Simulation summary

Formula, Symmetry, Case, Method, Remark, Result
PtNiCu2Al6, P3m1, -, HSEsol, -, density of states within about 0.4 eV of the Fermi energy 0.159 states/eV per atom
L12 TiCo₃, -, "substitutional Sc impurity at the Ti site (Sc_Ti), 1/8 substitution", GGA-PBEsol, -, density of states within about 0.4 eV of the Fermi energy 1.252 states/eV per atom
NbNi5, F-43m, "W substituting for Nb, 1 in 4", optB88-vdW, -, density of states within about 0.4 eV of the Fermi energy 0.864 states/eV per atom
LaAuCu₄, F4̄3m, -, vdW-DF-C09, -, density of states within about 0.4 eV of the Fermi energy 0.452 states/eV per atom
Zr2TaRh, P4/mmm, "W substituting for Ta, 1 in 8", rev-vdW-DF2, -, density of states within about 0.4 eV of the Fermi energy 0.856 states/eV per atom
Ti12AgIn3, P4/mmm, -, mBEEF, -, density of states within about 0.4 eV of the Fermi energy 1.263 states/eV per atom
NbWSe₃Te, P3m1, -, HSE, -, density of states within about 0.4 eV of the Fermi energy 0.397 states/eV per atom
Zr2Ni2Si3, P21/m, -, r²SCAN+SOC, -, density of states within about 0.4 eV of the Fermi energy 0.432 states/eV per atom
AgCu4F8, C2/m, "neutral F vacancy (site 1 of 3), 26-atom cell", LDA, "doubtful: the average over energy may be far from the value at the Fermi level itself, and can even change the other way", density of states within about 0.4 eV of the Fermi energy 0.520 states/eV per atom; spin polarization near the Fermi level -67.62 %
Ti₂FePt₂CuAl₂, P4̄m2, "substitutional Ag impurity at the Cu site (Ag_Cu), 1/4 substitution", GGA-PBEsol, -, density of states within about 0.4 eV of the Fermi energy 0.536 states/eV per atom; spin polarization near the Fermi level 18.47 %; M_tot per cell 6.058 Bohr magnetons; largest on-site spin moment 1.575 Bohr magnetons
MgVRu₂, P4/mmm, -, HSE, -, density of states within about 0.4 eV of the Fermi energy 0.516 states/eV per atom
Ti₂SiMoC₄, P3m1, "substitutional B impurity at the C site (B_C) (next to 1 Si and 3 Ti), 1/16 substitution", GGA-PBEsol, -, density of states within about 0.4 eV of the Fermi energy 0.424 states/eV per atom
Mg₅CuZn₄, P4/mmm, "neutral Mg-on-Zn antisite (Mg_Zn) (14-fold site), 40-atom supercell", HSE, -, density of states within about 0.4 eV of the Fermi energy 0.238 states/eV per atom
Nb₂CoIr, Pmn2₁, -, vdW-DF, -, density of states within about 0.4 eV of the Fermi energy 0.801 states/eV per atom
Ca₃La₂, R3̄m, "neutral Ca interstitial (Caᵢ), 35-atom supercell", HSE12s, -, density of states within about 0.4 eV of the Fermi energy 1.090 states/eV per atom
PtPd8Zn2, C2/m, -, LDA, -, density of states within about 0.4 eV of the Fermi energy 1.003 states/eV per atom
YIn7, Fm-3m, "Tl substituting for In (next to 10 In and 2 Y), 1 in 28", HSE12s, -, density of states within about 0.4 eV of the Fermi energy 0.434 states/eV per atom
ZrRuP, P31m, "substitutional Sb impurity at the P site (Sb_P) (next to 3 Ru and 6 Zr), 1/9 substitution", LAK, "doubtful: the average over energy may be far from the value at the Fermi level itself, and can even change the other way", density of states within about 0.4 eV of the Fermi energy 0.447 states/eV per atom
ScCoAl₅, P4/mmm, -, rev-vdW-DF2, -, density of states within about 0.4 eV of the Fermi energy 0.336 states/eV per atom
TiAgZn₆, P4/mmm, -, GGA-PBEsol, -, density of states within about 0.4 eV of the Fermi energy 0.367 states/eV per atom
Ti₂Ni₃Si₄, P3̄m1, -, HSE, -, density of states within about 0.4 eV of the Fermi energy 0.302 states/eV per atom
BaPdCu₅P₂, P4/mmm, "neutral missing P atom (V_P), 36-atom supercell", r²SCAN+SOC, -, density of states within about 0.4 eV of the Fermi energy 0.317 states/eV per atom
Sr₃Fe₂CoO₉, P3̄m1, "substitutional Ta impurity at the Sr site (Ta_Sr) (site 1 of 2), 1/9 substitution", r²SCAN, doubtful, density of states within about 0.4 eV of the Fermi energy 0.256 states/eV per atom
Cr₂GaC MAX phase, -, "substitutional Mn impurity at the Cr site (Mn_Cr), 1/16 substitution", TM, doubtful, density of states within about 0.4 eV of the Fermi energy 0.733 states/eV per atom; spin polarization near the Fermi level 8.64 %; M_tot per cell 1.794 Bohr magnetons; largest on-site spin moment 2.016 Bohr magnetons